Simulation summary

At the vdW-DF-cx level, LaCoGe [P4/nmm] (AFM, alternating (110) planes) shows a net magnetic moment of 0.00 μB per atom.

At the DFT (LDA) level, CrIrGa [P3m1] (remark: doubtful) shows a net magnetic moment of 0.07 μB per atom.

According to optPBE-vdW, Mn2Ge [P63/mmc] (+1.5% isotropic strain within the (0001) plane) has a net magnetic moment of 1.38 μB per atom.

At the DFT (r2SCAN) level, CoO [F-43m] (all spins aligned parallel) shows a net magnetic moment of 1.50 μB per atom.

According to MS-PBEl, Fe3GaTl2 [P4/mmm] (remark: doubtful) has a net magnetic moment of 1.15 μB per atom.

At the rMS-RPBEl level, Sc4Mn4PbSi3 [I4mm] (spins ferromagnetic) shows a net magnetic moment of 0.76 μB per atom.

At the DFT-PBEsol level, HfCrIr6 [P4/mmm] shows a net magnetic moment of 0.07 μB per atom.

At the DFT-PBEsol level, IrF4 [Fdd2] (under 5 GPa pressure) shows a net magnetic moment of 0.20 μB per atom.